| compound | symmetry | case | theory | remark | result |
|---|---|---|---|---|---|
| Y3SnC | Pm-3m | (210) surface | DFT-r2SCAN | - | electron work function 3.14 eV |
| Tb3Sb5O12 | I-43m, cubic | - | DFT-HSE06 | 4f levels left out | calculated smallest direct band-gap energy E_g,dir 4.26 eV |
| As2Se2S | C2/m, monoclinic | - | r2SCAN+rVV10 | - | V/N 23.7 Å³/atom |
| La2H3O | Pn-3m, cubic | - | r2SCAN+rVV10 | - | modulus of rigidity 43 GPa; Young's modulus 111 GPa |
| MgGeO3 | R3c | - | DFT-r2SCAN | - | net magnetic moment μ 0.00 Bohr magnetons per atom |
| ordered Mg0.2Cd0.8Te | I-4, tetragonal | - | r2SCAN+rVV10 | - | bulk modulus B 42 GPa |
| YTiSbO6 | P312 | - | DFT-r2SCAN | - | mass density 5.23 g/cm^3; energy relative to competing phases 20 meV per atom; cohesive energy 6.00 eV/atom |
| TiGe2O6 | C2/c, monoclinic | temperature: 300 | DFT-HSE06 | - | HSE06 κ_ph(300 K) along the crystallographic c axis from the Peierls–Boltzmann equation 6.00 W/mK |
| ordered Mg0.75Zn0.25S | P-43m, cubic | - | Boltzmann equation in r2SCAN+rVV10 | - | r2SCAN BTE coherent share of κ_lat at 300 K 1.43 %; ratio of maximum to minimum directional lattice thermal conductivity at 300 K from the Boltzmann transport equation with the r2SCAN functional 1.00; lowest directional κ_L at 300 K (r2SCAN, phonon BTE) 17.44 W/mK; ⟨Γ/ω⟩ (phonon BTE, r2SCAN, 300 K) 0.81 %; isotropically averaged lattice contribution to the thermal conductivity at 300 K (vdW-corrected r2SCAN) 17.44 W/mK |
| SmMoO4Cl | C2/m, monoclinic | temperature: 300, mass of: Cl, mass: 79.9 | Boltzmann equation in r2SCAN, with Cl's mass set to 79.9 | - | coherence fraction κ_C/(κ_P + κ_C) at 300 K from r2SCAN BTE calculations with one element's mass modified 16.94 %; four-phonon scattering fraction for heat-carrying modes at 300 K from the Boltzmann transport equation with r2SCAN and an altered atomic mass for one element 25.4 %; phonon mean free path at 50% cumulative lattice thermal conductivity at 300 K (BTE, r2SCAN, one element's mass changed) 10.1 nm; r2SCAN phonon thermal conductivity in the a direction at 300 K from Boltzmann transport theory with one element's mass artificially altered 1.99 W/mK; b-direction κ_ph at 300 K from the Peierls–Boltzmann equation at the r²SCAN level, with one element assigned a different atomic mass 1.41 W/mK; lattice thermal conductivity along the c axis at 300 K (BTE, r2SCAN, one element's mass modified) 2.01 W/mK |
| Zn2HfO4 | C2/m, monoclinic | temperature: 300, mass of: Zn, mass: 24.3 | Boltzmann equation in r2SCAN, with Zn's mass set to 24.3 | - | orientation-averaged phonon thermal conductivity at 300 K from the Boltzmann transport equation using r²SCAN and a modified mass for one element 15.17 W/mK; lattice thermal conductivity along the most conductive direction at 300 K (BTE, r2SCAN, atomic mass of one element changed) 23.00 W/mK; minimum over directions of the lattice thermal conductivity κ_l at 300 K from r2SCAN Boltzmann transport with mass substitution on one element 8.84 W/mK; κ_L,max/κ_L,min at 300 K (r²SCAN, BTE, mass of one element modified) 2.60; isotopically pure average lattice thermal conductivity at 300 K (r2SCAN, BTE, one element's mass changed) 15.30 W/mK; mean relative phonon linewidth at 300 K (BTE, r2SCAN, one element's mass changed) 1.99 % |
| zinc-blende beryllium telluride | - | - | r2SCAN+rVV10 | - | ΔH_f -0.46 eV/atom |
| Zr3WN6 | Cmc21, orthorhombic | - | DFT-r2SCAN | - | r2SCAN phonon thermal conductivity in the a direction at 300 K from Boltzmann transport theory 7.06 W/mK; lattice thermal conductivity along the b axis at 300 K (BTE, r2SCAN) 4.63 W/mK; κ_L along c at 300 K (r2SCAN-BTE) 7.74 W/mK; Λ at κ_cum/κ_L = 0.5 (r2SCAN phonon BTE, 300 K) 45.2 nm; direction-averaged phonon thermal conductivity of the isotopically pure crystal at 300 K from the Boltzmann transport equation with r2SCAN 6.52 W/mK; Γ_4ph/Γ_total of heat-carrying phonons at 300 K (r2SCAN, BTE) 2.9 % |
| AuAs2 | Pa-3 | - | DFT-r2SCAN | - | net magnetic moment μ 0.00 Bohr magnetons per atom |
| CaSc2O4 (calcium scandium oxide) | Pnma, orthorhombic | - | DFT-HSE06 | - | calculated energy gap 5.22 eV |
| ZnAlSbTe | R3m | - | DFT-HSE06 | - | net magnetic moment μ 0.00 Bohr magnetons per atom |
| Ag2GeTeSe2 | Imm2 | - | DFT-r2SCAN | - | mass density 5.74 g/cm^3; energy relative to competing phases 23 meV per atom; cohesive energy 3.01 eV/atom; electronic density of states at the Fermi level N(E_F) 0.01 per eV per atom |
| Ge2Sb2Se5 | P-3m1, trigonal | - | DFT-HSE06 | - | calculated energy gap 0.46 eV |
| AlSb (aluminium antimonide) | - | temperature: 300, mass of: Al, mass: 69.7 | Boltzmann equation in r2SCAN+rVV10, with Al's mass set to 69.7 | - | orientation-averaged phonon thermal conductivity at 300 K from the Boltzmann transport equation using r²SCAN and a modified mass for one element 52.94 W/mK; lattice thermal conductivity along the most conductive direction at 300 K (BTE, r2SCAN, atomic mass of one element changed) 52.94 W/mK; minimum over directions of the lattice thermal conductivity κ_l at 300 K from r2SCAN Boltzmann transport with mass substitution on one element 52.94 W/mK; κ_L,max/κ_L,min at 300 K (r²SCAN, BTE, mass of one element modified) 1.00; isotopically pure average lattice thermal conductivity at 300 K (r2SCAN, BTE, one element's mass changed) 53.78 W/mK; mean relative phonon linewidth at 300 K (BTE, r2SCAN, one element's mass changed) 0.47 % |
| BiGaSe3 | P21/m | - | DFT-r2SCAN | - | ΔH_f -0.53 eV/atom |
| Mn3OF5 | C2/m, monoclinic | - | r2SCAN+U | - | modulus of rigidity 35 GPa; Young's modulus 93 GPa |
| Cr2AlB2 | Cmmm, orthorhombic | - | DFT-r2SCAN | - | mass density 5.40 g/cm^3; energy relative to competing phases -12 meV per atom; cohesive energy 4.98 eV/atom; electronic density of states at the Fermi level N(E_F) 0.56 per eV per atom |
| Fe4CoSiB2 | I4/mcm, tetragonal | - | r2SCAN+DMFT at 600 K with a fixed double counting, paramagnetic, with an assumed rate for phonons | - | electrical resistivity at 600 K from dynamical mean-field theory 126 uOhm cm |
| ZnAlCrO4 | Imma, orthorhombic | - | r2SCAN+U | - | V/N 9.9 Å³/atom |